DFT results

When two-step (AB) thermal ALD of Rh on single-crystal Rh(111), A = RhH(CO)4, B = (CH3)2NNH2 (doses: 10 Pa for 2 s then 100 Pa for 10 s, with 5 s purges) is calculated with a mean-field microkinetic model on RPBE//rev-vdW-DF2 (worse than guessing on published processes) (remark: this model missed its lab check; the model has no sink for the precursor's carbon, so any that stays limits growth; unlimited, CVD-like growth from an endless supply of gas, with solid C favoured), the net Rh growth per cycle (100 °C) is 3200 atoms/nm² and the net Rh growth per cycle (200 °C) is 160000 atoms/nm².